DFT results

With DD-r2SCAN, we obtain for a Taᵢ center in monoclinic HfO₂ (total magnetic moment 0 μB for q = +1 and 1 μB for q = 0) a (1+/0) level relative to the valence band maximum of 5.10 eV and a (1+/0) level's depth below the conduction band minimum of 1.48 eV. Calculations on H₃PO₄-mediated Ti–O bond scission in the TiO₂ model cluster Ti(OH)₃-OTi(OH)₃ in water (3 additional explicit water molecules, 1 M etchant, pathway in which the metal first binds the incoming group) with r2SCAN-D4/SMD//B3LYP-D4 (remark: this method missed its lab check; includes the metal's uptake of water; the metal may hold too few waters; forms with a further bridge, which can be much lower, were left out) yield a Gibbs free energy at 25 °C of the 3rd intermediate (bond uncleaved, newly coordinated non-aqua ligand on the metal) minus that of the isolated reactants of -17.4 kJ/mol and a ΔG of the product complex vs. separated reactants (25 °C) of 2.2 kJ/mol.